Calculated properties

HSE06+SOC gives electrons in Ti3Ni4Sb4 (I-42m) a thermoelectric power at 300 K and a carrier density of 1e+18 cm⁻³ of -534 uV/K, a thermoelectric power at 300 K and a carrier density of 1e+19 cm⁻³ of -338 uV/K, a thermoelectric power at 300 K and a carrier density of 1e+20 cm⁻³ of -164 uV/K and a thermoelectric power at 300 K and a carrier density of 1e+21 cm⁻³ of -55 uV/K.